Calculated properties

The Ac vacancy in AcSF in P4/nmm was studied in r2SCAN with HSE06 band edges (remark: further charges may be stable), where its ε(+1/-1) − Ev equals 1.31 eV, its Ec − ε(+1/-1) equals 1.60 eV, its ε(-1/-2) − Ev equals 1.39 eV, its Ec − ε(-1/-2) equals 1.53 eV, its ε(-2/-3) − Ev equals 1.43 eV and its Ec − ε(-2/-3) equals 1.49 eV. A Ni atom occupying a Ti lattice site in tetragonal perovskite BaTiO3 was studied in r2SCAN with HSE06 band edges (remark: further charges may be stable; By its imaginary polar vibration the perfect crystal would distort at 0 K, and these numbers are for the undistorted form), where its FWHM at 300 K of the luminescence from electron capture by a centre of charge 0 equals 0.70 eV. RbAuO (110) in I4/mmm (Rb2AuO2 termination above 2 Au, from the bulk band edges) was studied in HSE06 hybrid DFT, where its ionization energy equals 4.08 eV. A defect pair of a Mg atom occupying a Hf lattice site and a Mg atom occupying a Hf lattice site in o-HfO2 in Pca21 was studied in HSE06 hybrid DFT (remark: Mg_Hf–Mg_Hf(-4) may not be converged), where its Eb (energy cost of separating the pair) for EF at midgap equals -0.67 eV and its Eb (energy cost of separating the pair) for EF at the CBM equals -0.67 eV. Within r2SCAN meta-GGA, the (10-10) surface of Ba3CaRu2O9 in P63/mmc (ending in 2 Ba (out of Ba2Ru2) over 2 O, 2 O, 2 Ru (out of Ba2Ru2) and 4 O) is found to have a displacement of surface barium atoms away from the middle of the slab of -0.26 angstrom. Within r2SCAN with HSE06 band edges, the Ru vacancy in TiFeRuSi in F-43m (in the growth that favours it most) (remark: further charges may be stable) is found to have a formation energy in the -2 charge state with the Fermi level at the valence band maximum of 1.28 eV. Within HSE06 hybrid DFT, LiMnFeF6 (10-10) in P321 (half a layer of F termination above half a layer of F and F, from the bulk band edges) is found to have an EA of 5.13 eV. An Al atom occupying a Ti lattice site in Ag2TiF6 in P42/mnm was studied in r2SCAN with HSE06 band edges (remark: further charges may be stable), where its ZPL (e⁻ capture at q = 0) equals 2.53 eV, its lattice relaxation energy for electron capture by the 0 charge state equals 1.11 eV, its average phonon energy ⟨ħω⟩ for electron trapping at a defect of charge 0 equals 50 meV, its Huang–Rhys factor S (lower bound, electron capture, q = 0) equals 22.2, its classical electron capture barrier ΔEb (initial charge 0) equals 0.46 eV and its emission peak energy for radiative electron capture in charge state 0 equals 1.43 eV. Mg15Si (10-11) in P-6m2 (4 Mg termination above Mg3Si) was studied in r2SCAN meta-GGA, where its work function Φ equals 3.76 eV. Within r2SCAN meta-GGA, BiO2 (100) in C2/c (half a layer of Bi termination above O, from the bulk band edges) is found to have an EA of 4.08 eV. Within HSE06 hybrid DFT, BeZnSi2As4 (001) in I-4 (half a layer of As termination above BeSi, from the bulk band edges) is found to have an EA of 4.08 eV. A B atom occupying a Ge lattice site in LiAlGe in F-43m was studied in r2SCAN with HSE06 band edges, where its ε(0/-1) − Ev equals 0.02 eV and its Ec − ε(0/-1) equals 0.40 eV. The (10-10) surface of Ba3BiN in P63/mmc (ending in Bi over Ba) was studied in r2SCAN+rVV10, where its empty surface state depth below EC equals 0.19 eV and its isotropic surface stress f (tensile positive) equals 0.2 N/m. Within r2SCAN meta-GGA, Ba3Fe2O5Te (101) in P4/mmm (half a layer of BaTe termination above O, from the bulk band edges) is found to have an ionization energy of 3.50 eV. Within r2SCAN with HSE06 band edges, a Pm atom occupying a Li lattice site in LiH in Fm-3m (remark: 4f levels left out) is found to have an ε(+2/+1) − Ev of 2.58 eV, an Ec − ε(+2/+1) of 1.39 eV, an ε(+1/0) − Ev of 3.32 eV and an Ec − ε(+1/0) of 0.65 eV. A F atom occupying a Te lattice site in ScInTe3 in Cmc21 (site 4a at 0 0.4 0.69) was studied in HSE06 hybrid DFT, where its ε(+1/0) − Ev equals 0.37 eV, its Ec − ε(+1/0) equals 0.79 eV, its ε(0/-1) − Ev equals 0.57 eV and its Ec − ε(0/-1) equals 0.59 eV. Within r2SCAN with HSE06 band edges, a Sb atom occupying a Ge lattice site in ordered Cd0.5Zn0.5GeP2 in I-4 (site 2d at 0 0.5 0.75) is found to have an emission bandwidth at 300 K for hole capture by a center of charge 0 of 0.29 eV. Within r2SCAN meta-GGA, LaTaO4 (11-1) in C2/c (O termination above La) is found to have a surface energy σ of 1.14 J m⁻². Within r2SCAN meta-GGA, Sc5IrIn4 (100) in P4/mmm (IrIn4 termination above 5 Sc and, on the other side, 5 Sc termination above IrIn4) is found to have a mean surface excess energy per unit area of 1.54 J m⁻² and a mean tensile surface stress τ (in-plane average) of 0.7 N/m. Within r2SCAN meta-GGA, a single zinc impurity atom in Nb5Te4 in I4/m (remark: it replaces Te) is found to have a solution energy at the solubility limit of 0.80 eV and a solute-induced volume change of -6.7 Å³ per solute atom. Within r2SCAN with HSE06 band edges, a Mg atom occupying a Nd lattice site in Na5Nd4Si4O16F in I-4 (remark: further charges may be stable) is found to have a FWHM at 300 K of the luminescence from electron capture by a centre of charge 0 of 0.80 eV. Cl on O's site in Th2O(PO4)2 in Cmce (site 4a at 0 0 0) was studied in r2SCAN with HSE06 band edges, where its zero-phonon line for hole capture in charge state 0 equals 5.25 eV, its lattice reorganization energy λ (h⁺ capture, initial q = 0) equals 1.26 eV, its photoluminescence peak energy for radiative recombination of a valence-band hole with the defect in charge state 0 equals 3.99 eV and its emission bandwidth at 300 K for hole capture by a center of charge 0 equals 0.70 eV. Within r2SCAN meta-GGA, the (100) surface of Ti3P-type La3Ge in P42/n (ending in La over Ge) is found to have a surface energy σ of 0.83 J m⁻². The (010) surface of monoclinic WO3 in P21/c (ending in half a plane of O over half a plane of O and W2O3, from the bulk band edges) was studied in HSE06 hybrid DFT, where its ionization energy equals 9.02 eV.